{"formula": "amorphous InGaZnO4 cooled from the melt at 3 K/ps", "case": "O atom (bonded to 1 In and 2 Ga at 1.83 to 2.14 Å), defect-free, melt-quenched sample 4", "xc": "DFT (r2SCAN)", "remark": "such values missed their lab check; a learned potential made the glass", "¹⁷O quadrupolar coupling constant C_Q [MHz]": 6.19, "η_Q": 0.14}
{"formula": "low-density amorphous form of SiO2", "case": "one NH3 molecule, deepest energy well in a single cell, centered 2.32 Å from the closest atom of the undisturbed matrix, with a closest contact of 1.94 Å between H and O", "xc": "rev-vdW-DF2 on r2SCAN+rVV10 geometries", "remark": "not checked against measurements; the glass is a bond-switching model", "solution energy (relative to the free gas, negative if bound) [eV]": -0.62}
{"formula": "hydroxylated m-HfO2(-111) with 2.3 terminal and 2.3 bridging OH groups per nm²", "case": "reaction O-H* + O-Hf(NEt2)3* → (O)2Hf(NEt2)2* + HNEt2 (later ligand exchange; following O-H* + Hf(NEt2)4 → O-Hf(NEt2)3* + HNEt2; the grafted Hf is bonded to two O of the surface), 1.31 nm² surface cell", "xc": "HSE06-D3(BJ)//r2SCAN+rVV10", "remark": "r2SCAN+rVV10 missed its lab check on barriers; a higher saddle may lie on the way", "forward activation energy [eV]": 0.77, "ΔE‡_rev (adsorbed products) [eV]": 0.46, "overall energy barrier including desorption (largest rise from any state to a later one) [eV]": 1.25}
{"formula": "silicon", "case": "Mg_Si, N↑ − N↓ equivalent to 3 μB at q = +1 and 2 μB at q = 0", "xc": "HISS", "remark": "the spin is unsure; this method missed its lab check", "(0/+) thermodynamic transition level above the valence band edge [eV]": 0.35, "donor ionization energy (0/+) [eV]": 1.07, "measured": "Si (Fd-3m): defect level below the conduction band 108 meV (for Mg, donor, thermal ionisation energy), defect level below the conduction band 0.256 eV (single crystal, for Mg, donor)"}
{"formula": "Ru(CH2CHCHCH2)(PhEt) adsorbed on Ru(0001) precovered with 0.6 PhEt per nm²", "case": "1.59 nm² cell, PhEt: ethylbenzene", "xc": "rev-vdW-DF2", "remark": "this method missed its lab check on clean surfaces", "ΔE_ads (negative for stable adsorption) [eV]": -2.79, "ΔΔE_ads vs. clean surface (positive = weaker binding) [eV]": 0.60}